DFT results

| Crystal | Case | Theory | Remark | Result |
|---|---|---|---|---|
| gas-phase reaction CH3CH(CH3)CH(CH3)CH3 → CH3CH(CH3)CHCH3 + CH3 | - | ωB97M-V//PBE0-D3(BJ) | not checked against measurements | reaction enthalpy ΔrH at T = 298 K 364.0 kJ/mol |
| IrO(CH2CHCH2)* dissociation into IrO* and CH2CHCH2* on Ir(111) | - | harmonic transition-state theory on optB88-vdW//rev-vdW-DF2 | the same calculation in rev-vdW-DF2 missed its lab check on barriers | log10(kf/s⁻¹) at 200 °C 8.2; log10(kf/s⁻¹) at 300 °C 9.0; log10(kf/s⁻¹) at 400 °C 9.6; lg(k_rev/s⁻¹) at 300 °C, site-normalised, unit coverages 3.5 |
| Ru(0001)-p(2×2)-O (θ = 1/4, hcp sites) | F atom (in FN; bonded to N) of reacted NF3 (split into FN (on Ru) and 2 × F (on Ru)), coverage 0.99 × 10¹⁴ cm⁻² | RPBE ΔSCF on r²SCAN+rVV10 geometries | not checked against measurements; other products may be lower | F 1s XPS chemical shift referenced to F bonded to N in the free NF3 molecule after addition of the adsorbate-free surface's work function -5.36 eV |
| Si(100)-(2×1), with one NH2 and one H on each dimer, and every NH2 on the same side of the row | band of the scissor of NH2 bonded to Si (3 modes per cell) at the reacting site after the step N-H* + MoO2Cl2 → N-MoO2Cl* + HCl, 1.2 nm² cell | rev-vdW-DF2 | the product may have lower forms | intensity-weighted mean harmonic frequency 1519 cm-1 |
| elementary step SiCl2N(C(CH3)(NCH3))(CH3)* → SiClN(C(CH3)(NCH3))(CH3)* + Cl* on CoSi(100) with mixed Co/Si termination | - | harmonic transition-state theory on rev-vdW-DF2 | this method missed its lab check on barriers | log10(kf/s⁻¹) at 200 °C 5.9; log10(kf/s⁻¹) at 300 °C 7.2; log10(kf/s⁻¹) at 400 °C 8.1; lg(k_rev/s⁻¹) at 300 °C, site-normalised, unit coverages 10.3 |
| reaction InCl3(g) + SiH4(g) → In(SiH3)Cl2(g) + HCl(g) | - | r²SCAN-D4//ωB97X-D3(BJ) | not checked against measurements | enthalpy change of the reaction at 298 K 51.8 kJ/mol |
| amorphous HfO2 on amorphous SiO2 | Si atom (bonded to 3 O at 1.65 to 1.68 Å; 1.6 Å from the defect's centre; 3.3 Å into the amorphous SiO2 from the interface) at an O vacancy (charge -1; spin moment 1 μB; 3.1 Å into the amorphous SiO2 from the interface) in a stack | r²SCAN ΔSCF on HSE06 geometries | atoms' shifts narrowly missed their lab check; one small model of the interface; the mean of any spin-split line; the frozen core made Si's shifts 12% too large in test molecules | Si 2p core-level shift with respect to the mean binding energy in the interior of a-SiO2 without the defect -2.35 eV |
| ALD surface step Hf(N(CH3)2)(NH3)* → Hf(NH3)* + N(CH3)2* on the Hf/N-terminated HfN(100) slab | - | r²SCAN+rVV10//rev-vdW-DF2 | the same calculation in rev-vdW-DF2 missed its lab check; the program warned about an electronic state | activation barrier relative to the adsorbed reactant 1.27 eV |
| the gas-phase dissociation IrO2(OH) → IrO2 + OH | - | ωB97M-V//ωB97X-D3(BJ) | not checked against measurements | bond dissociation energy (BDE) at 0 K 3.43 eV |
| sapphire (Al2O3) | O–Si defect pair (O_i–Si_Al), lowest-energy configuration for each charge state | DFT (r2SCAN) | not checked against measurements | min eig(Pij), elastic dipole tensor, q = +1, EF − E_VBM = 0 (positive for expansion) 4.9 eV; intermediate principal value of the elastic dipole tensor (positive = expansive) for charge state +1, Fermi level at the VBM 10.9 eV; elastic dipole tensor, max. principal value (q = +1, EF at VBM, > 0 for expansion) 22.0 eV |
| P-4m2 phase of Si3Ge with tin substituted for 0.694% of its silicon atoms (2.5×10²⁰ dopants per cm³) | ordered alloy, periodic array of neutral dopants, site beside 2 Si and 2 Ge, at the undoped r2SCAN lattice, site symmetry mm2, no spin-orbit coupling | LAK on r²SCAN geometries | not checked against measurements; another form is close in energy, and other methods may prefer it | energy of the conduction valley at 0.33 of the way from Γ to Z relative to the band edge (undoped host) 0.156 eV; change on doping in the energy of the conduction valley at 0.33 of the way from Γ to Z relative to the band edge -0.001 eV |
| gas-phase oxidative addition WCp2 + SiH4 → WH(SiH3)Cp2 | - | transition-state theory with Eckart tunneling on r²SCAN-D4//ωB97X-D3(BJ) | the same calculation in ωB97M-V missed its lab check on rates; spin-contaminated; needs a change of spin, so may be far slower; may be far slower at low pressure; strong spin-orbit coupling is left out | log10 of the HPL rate coefficient (cm³ molecule⁻¹ s⁻¹) on the singlet PES at 100 °C -17.4; log10 of the HPL rate coefficient (cm³ molecule⁻¹ s⁻¹) on the singlet PES at 200 °C -16.5; log10 of the HPL rate coefficient (cm³ molecule⁻¹ s⁻¹) on the singlet PES at 300 °C -15.8; log10 of the HPL rate coefficient (cm³ molecule⁻¹ s⁻¹) on the singlet PES at 400 °C -15.4 |